{"compound": "tetragonal GaFeNb4", "space_group": "P4/mcc", "method": "DFT-r2SCAN", "electrons per atom (filled shells, Ga 4p)": 2.4, "band centre from the Fermi level (filled shells, Ga 4p) [eV]": -2.91}
{"compound": "RaH2Br4", "space_group": "Fdd2", "method": "r2SCAN+rVV10", "electrons per atom (filled shells, H 1s)": 0.6, "band centre from the valence band top (filled shells, H 1s) [eV]": -5.09, "electrons per atom (filled shells, Br 4p)": 5.5, "band centre from the valence band top (filled shells, Br 4p) [eV]": -1.47}
{"compound": "triclinic C2H10Ga2Ge4N2O12", "space_group": "P-1", "method": "r2SCAN+rVV10", "electrons per atom (filled shells, C 2p)": 2.9, "band centre from the valence band top (filled shells, C 2p) [eV]": -4.22, "electrons per atom (filled shells, O 2p)": 5.0, "band centre from the valence band top (filled shells, O 2p) [eV]": -1.75}
{"compound": "Sr2Ga3Sn", "space_group": "Fmmm", "method": "DFT-r2SCAN", "electrons per atom (filled shells, Sn 5p)": 3.3, "band centre from the Fermi level (filled shells, Sn 5p) [eV]": -2.45}
{"compound": "hexagonal Cu6La2P3", "space_group": "P-62m", "method": "DFT-r2SCAN", "electrons per atom (filled shells, La 5d)": 2.4, "band centre from the Fermi level (filled shells, La 5d) [eV]": -3.16, "electrons per atom (filled shells, La 4f)": 0.2, "band centre from the Fermi level (filled shells, La 4f) [eV]": -2.40, "electrons per atom (filled shells, Cu 3d)": 9.7, "band centre from the Fermi level (filled shells, Cu 3d) [eV]": -3.25}
{"compound": "Rb4CdPu3O12", "space_group": "Im-3m", "method": "r2SCAN+U", "electrons per atom (filled shells, Pu 5f)": 4.7, "band centre from the valence band top (filled shells, Pu 5f) [eV]": -2.04, "electrons per atom (filled shells, O 2p)": 4.6, "band centre from the valence band top (filled shells, O 2p) [eV]": -2.44}
{"compound": "tetragonal Sn4CuRh3Ca2", "space_group": "P-4m2", "method": "DFT-r2SCAN", "electrons per atom (filled shells, Rh 4d)": 8.6, "band centre from the Fermi level (filled shells, Rh 4d) [eV]": -2.38, "electrons per atom (filled shells, Cu 3d)": 9.8, "band centre from the Fermi level (filled shells, Cu 3d) [eV]": -3.29, "electrons per atom (filled shells, Sn 5s)": 1.5, "band centre from the Fermi level (filled shells, Sn 5s) [eV]": -7.86}
{"compound": "Cu2MnSnTe3S", "space_group": "Cm", "method": "r2SCAN+rVV10", "electrons per atom (filled shells, Sn 5p)": 2.2, "electrons per atom (filled shells, Te 5s)": 1.8, "band centre from the valence band top (filled shells, Te 5s) [eV]": -11.67, "electrons per atom (filled shells, Te 5p)": 4.6, "band centre from the valence band top (filled shells, Te 5p) [eV]": -3.15, "electrons per atom (filled shells, S 3p)": 4.8}
{"compound": "monoclinic SnCoBi2O6", "space_group": "P21/c", "method": "r2SCAN+U", "electrons per atom (filled shells, Bi 6s)": 1.8, "band centre from the valence band top (filled shells, Bi 6s) [eV]": -8.41, "electrons per atom (filled shells, Bi 6p)": 1.3, "band centre from the valence band top (filled shells, Bi 6p) [eV]": -3.98, "electrons per atom (filled shells, Co 3d)": 7.2, "band centre from the valence band top (filled shells, Co 3d) [eV]": -2.72}
{"compound": "Ti5Pd5Cu2", "space_group": "C2/m", "method": "DFT-r2SCAN", "electrons per atom (filled shells, Ti 3d)": 2.8, "band centre from the Fermi level (filled shells, Ti 3d) [eV]": -1.91, "electrons per atom (filled shells, Pd 4d)": 9.2, "band centre from the Fermi level (filled shells, Pd 4d) [eV]": -3.89, "electrons per atom (filled shells, Cu 3d)": 9.7, "band centre from the Fermi level (filled shells, Cu 3d) [eV]": -3.00}
{"compound": "SrPd4Si12", "space_group": "Im-3", "method": "DFT-r2SCAN", "electrons per atom (filled shells, Pd 4d)": 9.2, "band centre from the Fermi level (filled shells, Pd 4d) [eV]": -4.16, "electrons per atom (filled shells, Si 3p)": 2.7, "band centre from the Fermi level (filled shells, Si 3p) [eV]": -3.26}
{"compound": "monoclinic C7H7Br", "space_group": "P21", "method": "r2SCAN+rVV10", "electrons per atom (filled shells, C 2p)": 3.1, "electrons per atom (filled shells, H 1s)": 0.7, "band centre from the valence band top (filled shells, H 1s) [eV]": -5.67, "electrons per atom (filled shells, Br 4p)": 5.2, "band centre from the valence band top (filled shells, Br 4p) [eV]": -1.88}
{"compound": "tetragonal Be12Cr", "space_group": "I4/mmm", "method": "DFT-r2SCAN", "electrons per atom (filled shells, Cr 3d)": 5.0, "band centre from the Fermi level (filled shells, Cr 3d) [eV]": -1.96}
{"compound": "orthorhombic AgRh5Sc6", "space_group": "Immm", "method": "DFT-r2SCAN", "electrons per atom (filled shells, Sc 3d)": 1.8, "band centre from the Fermi level (filled shells, Sc 3d) [eV]": -2.54, "electrons per atom (filled shells, Rh 4d)": 8.4, "band centre from the Fermi level (filled shells, Rh 4d) [eV]": -2.87, "electrons per atom (filled shells, Ag 4d)": 9.7, "band centre from the Fermi level (filled shells, Ag 4d) [eV]": -5.86}
{"compound": "TaFeB4", "space_group": "P6/mmm", "method": "DFT-r2SCAN", "electrons per atom (filled shells, Ta 5d)": 3.9, "band centre from the Fermi level (filled shells, Ta 5d) [eV]": -4.84, "electrons per atom (filled shells, Fe 3d)": 6.6, "band centre from the Fermi level (filled shells, Fe 3d) [eV]": -3.31, "electrons per atom (filled shells, B 2p)": 2.6, "band centre from the Fermi level (filled shells, B 2p) [eV]": -6.20}
{"compound": "orthorhombic LuLiRb2Sb2", "space_group": "Ibam", "method": "r2SCAN+rVV10", "electrons per atom (filled shells, Rb 4p)": 6.0, "band centre from the valence band top (filled shells, Rb 4p) [eV]": -11.92, "electrons per atom (filled shells, Lu 5d)": 2.0, "electrons per atom (filled shells, Lu 4f)": 14, "band centre from the valence band top (filled shells, Lu 4f) [eV]": -4.88, "electrons per atom (filled shells, Sb 5s)": 1.6}
{"compound": "Ba6BiTe2I3", "space_group": "C2/m", "method": "r2SCAN+rVV10", "electrons per atom (filled shells, Ba 5p)": 6.0, "band centre from the Fermi level (filled shells, Ba 5p) [eV]": -15.03, "electrons per atom (filled shells, Bi 6s)": 1.8, "band centre from the Fermi level (filled shells, Bi 6s) [eV]": -10.53, "electrons per atom (filled shells, Bi 6p)": 5.0, "band centre from the Fermi level (filled shells, Bi 6p) [eV]": -2.03}
{"compound": "Na5Br4Cl", "space_group": "Immm", "method": "r2SCAN+rVV10", "electrons per atom (filled shells, Br 4p)": 5.7, "band centre from the valence band top (filled shells, Br 4p) [eV]": -0.93, "electrons per atom (filled shells, Cl 3p)": 5.8, "band centre from the valence band top (filled shells, Cl 3p) [eV]": -1.42}
{"compound": "cubic Rh7Ca4Sb6", "space_group": "Im-3m", "method": "DFT-r2SCAN", "electrons per atom (filled shells, Rh 4d)": 8.6, "band centre from the Fermi level (filled shells, Rh 4d) [eV]": -2.44, "electrons per atom (filled shells, Sb 5s)": 1.6, "band centre from the Fermi level (filled shells, Sb 5s) [eV]": -10.09, "electrons per atom (filled shells, Sb 5p)": 3.6, "band centre from the Fermi level (filled shells, Sb 5p) [eV]": -3.65}
{"compound": "monoclinic Nb4Ta3Ti4", "space_group": "C2/m", "method": "DFT-r2SCAN", "electrons per atom (filled shells, Ti 3d)": 2.8, "band centre from the Fermi level (filled shells, Ti 3d) [eV]": -1.20, "electrons per atom (filled shells, Ta 5d)": 4.1, "band centre from the Fermi level (filled shells, Ta 5d) [eV]": -1.62, "electrons per atom (filled shells, Nb 4d)": 4.4, "band centre from the Fermi level (filled shells, Nb 4d) [eV]": -1.57}
{"compound": "tetragonal PtNiNbTa", "space_group": "P4mm", "method": "DFT-r2SCAN", "electrons per atom (filled shells, Pt 5d)": 8.8, "band centre from the Fermi level (filled shells, Pt 5d) [eV]": -4.26}
{"compound": "monoclinic Cu2Rb2Si8O19", "space_group": "P21/m", "method": "r2SCAN+U", "electrons per atom (filled shells, O 2p)": 5.2, "band centre from the valence band top (filled shells, O 2p) [eV]": -3.38}
{"compound": "tetragonal Ru4MnV5", "space_group": "P4/mmm", "method": "DFT-r2SCAN", "electrons per atom (filled shells, V 3d)": 3.8, "band centre from the Fermi level (filled shells, V 3d) [eV]": -2.59, "electrons per atom (filled shells, Mn 3d)": 5.8, "band centre from the Fermi level (filled shells, Mn 3d) [eV]": -2.65, "electrons per atom (filled shells, Ru 4d)": 7.3, "band centre from the Fermi level (filled shells, Ru 4d) [eV]": -3.54}
{"compound": "hexagonal Ni3La2Si", "space_group": "P63/mmc", "method": "DFT-r2SCAN", "electrons per atom (filled shells, La 5d)": 2.5, "band centre from the Fermi level (filled shells, La 5d) [eV]": -2.51, "electrons per atom (filled shells, La 4f)": 0.3, "band centre from the Fermi level (filled shells, La 4f) [eV]": -1.62, "electrons per atom (filled shells, Ni 3d)": 8.8, "band centre from the Fermi level (filled shells, Ni 3d) [eV]": -1.90}
{"compound": "monoclinic Pt2Ni", "space_group": "C2/m", "method": "DFT-r2SCAN", "electrons per atom (filled shells, Ni 3d)": 8.6, "band centre from the Fermi level (filled shells, Ni 3d) [eV]": -2.42, "electrons per atom (filled shells, Pt 5d)": 9.0, "band centre from the Fermi level (filled shells, Pt 5d) [eV]": -3.50}
{"compound": "monoclinic MgY5Se6", "space_group": "C2/m", "method": "DFT-r2SCAN", "electrons per atom (filled shells, Y 4d)": 2.2, "electrons per atom (filled shells, Se 4p)": 4.7, "band centre from the Fermi level (filled shells, Se 4p) [eV]": -5.20}
{"compound": "Sc4Pt2In", "space_group": "P63/mmc", "method": "DFT-r2SCAN", "electrons per atom (filled shells, Sc 3d)": 1.8, "band centre from the Fermi level (filled shells, Sc 3d) [eV]": -2.07, "electrons per atom (filled shells, Pt 5d)": 9.0, "band centre from the Fermi level (filled shells, Pt 5d) [eV]": -3.71, "electrons per atom (filled shells, In 5s)": 1.3, "band centre from the Fermi level (filled shells, In 5s) [eV]": -5.87}
{"compound": "triclinic C9H20Cl2N2O5Pt", "space_group": "P-1", "method": "r2SCAN+rVV10", "electrons per atom (filled shells, C 2p)": 2.8, "band centre from the valence band top (filled shells, C 2p) [eV]": -5.01, "electrons per atom (filled shells, O 2p)": 4.6, "band centre from the valence band top (filled shells, O 2p) [eV]": -3.27, "electrons per atom (filled shells, Cl 3p)": 5.5, "band centre from the valence band top (filled shells, Cl 3p) [eV]": -1.69}
{"compound": "Cu4Au5In", "space_group": "P4/mmm", "method": "DFT-r2SCAN", "electrons per atom (filled shells, Cu 3d)": 9.8, "band centre from the Fermi level (filled shells, Cu 3d) [eV]": -2.52, "electrons per atom (filled shells, Au 5d)": 9.7, "band centre from the Fermi level (filled shells, Au 5d) [eV]": -4.88, "electrons per atom (filled shells, In 5s)": 1.2, "band centre from the Fermi level (filled shells, In 5s) [eV]": -6.26}
{"compound": "tetragonal InPt4Sc5", "space_group": "P4/mmm", "method": "DFT-r2SCAN", "electrons per atom (filled shells, Sc 3d)": 1.8, "band centre from the Fermi level (filled shells, Sc 3d) [eV]": -2.85, "electrons per atom (filled shells, Pt 5d)": 9.0, "band centre from the Fermi level (filled shells, Pt 5d) [eV]": -3.84, "electrons per atom (filled shells, In 5s)": 1.2, "band centre from the Fermi level (filled shells, In 5s) [eV]": -5.94}
{"compound": "triclinic C8H7CoN3O2S2", "space_group": "P-1", "method": "r2SCAN+rVV10", "electrons per atom (filled shells, Co 3d)": 7.3, "band centre from the valence band top (filled shells, Co 3d) [eV]": -2.21, "electrons per atom (filled shells, C 2p)": 2.5, "band centre from the valence band top (filled shells, C 2p) [eV]": -6.00, "electrons per atom (filled shells, O 2p)": 4.3, "band centre from the valence band top (filled shells, O 2p) [eV]": -5.19}
{"compound": "tetragonal Al4Ga3CuLa2", "space_group": "P-4m2", "method": "DFT-r2SCAN", "electrons per atom (filled shells, La 5d)": 2.2, "band centre from the Fermi level (filled shells, La 5d) [eV]": -2.50, "electrons per atom (filled shells, La 4f)": 0.2, "band centre from the Fermi level (filled shells, La 4f) [eV]": -1.68, "electrons per atom (filled shells, Cu 3d)": 9.7, "band centre from the Fermi level (filled shells, Cu 3d) [eV]": -3.48}